Calculated properties

We ran HSE06 hybrid DFT on Sb substituting for Nb (site 2 of 2) in TaNb2MoS8 (space group P1) (1 in 4) and found that its electronic DOS in a window of about ±0.4 eV centered on the Fermi energy is 0.389 states/eV per atom.
We ran rVV10 on UWB4 (space group Cmmm) and found that its electronic DOS in a window of about ±0.4 eV centered on the Fermi energy is 0.772 states/eV per atom, its spin polarization ratio near the Fermi energy is 16.56 % and its maximum spin magnetic moment on a single atom is 0.693 μ_B.
When Cu on the Co site (site 3 of 3) in monoclinic FeCo3B4 (space group Pm) (8.33% Cu-doped) is calculated with DFT (PBEsol), the electronic DOS in a window of about ±0.4 eV centered on the Fermi energy is 0.567 states/eV per atom, the spin polarization ratio near the Fermi energy is -15.59 %, the net spin magnetic moment per cell is 1.669 μ_B and the maximum spin magnetic moment on a single atom is 0.628 μ_B.
When Zn on the Pt site in rhombohedral RhPt3Al4 (space group R3) (1 of 12 replaced) is calculated with r2SCAN meta-GGA, the electronic DOS in a window of about ±0.4 eV centered on the Fermi energy is 0.340 states/eV per atom.
When Zn substituting for Pt in L12 CrPt3 (space group Pm-3m) (1 in 24) is calculated with EV93, the electronic DOS in a window of about ±0.4 eV centered on the Fermi energy is 1.027 states/eV per atom, the spin polarization ratio near the Fermi energy is 60.66 %, the net spin magnetic moment per cell is 22.22 μ_B and the maximum spin magnetic moment on a single atom is 2.924 μ_B.
When a neutral In-on-Sr antisite defect (site 1 of 2) in tetragonal Sr3ScIn12 (space group P4/mmm) (32-atom simulation cell) is calculated with r²SCAN+SOC, the electronic DOS in a window of about ±0.4 eV centered on the Fermi energy is 0.477 states/eV per atom.
We ran vdW-DF3-opt2 on δ3-MoN and found that its electronic DOS in a window of about ±0.4 eV centered on the Fermi energy is 0.389 states/eV per atom.
When Ag on the Rh site (site 5 of 7) in trigonal RhCo (space group P3m1) (14.3% Ag-doped) is calculated with DFT-LDA, the electronic DOS in a window of about ±0.4 eV centered on the Fermi energy is 1.313 states/eV per atom, the spin polarization ratio near the Fermi energy is -14.82 %, the net spin magnetic moment per cell is 12.87 μ_B and the maximum spin magnetic moment on a single atom is 1.774 μ_B.
When trigonal TaMo2 (space group P-3m1) is calculated with HSE03, the electronic DOS in a window of about ±0.4 eV centered on the Fermi energy is 0.468 states/eV per atom.
We ran SOGGA on Al on the Mo site in orthorhombic MoP2 (space group Cmc2_1) (1 of 12 replaced) and found that its electronic DOS in a window of about ±0.4 eV centered on the Fermi energy is 0.217 states/eV per atom.
We ran HSE06 hybrid DFT on cubic UCu5 (space group F-43m) and found that its electronic DOS in a window of about ±0.4 eV centered on the Fermi energy is 0.741 states/eV per atom.
When CeNi4B (space group P6/mmm) is calculated with DFT (PBEsol), the electronic DOS in a window of about ±0.4 eV centered on the Fermi energy is 1.274 states/eV per atom.